PET-OMat-S (machine-learned potential) gives a 2D sheet of ordered PbPtS$_{1.5}$Se$_{2.5}$ a formation energy of -0.22 eV per atom.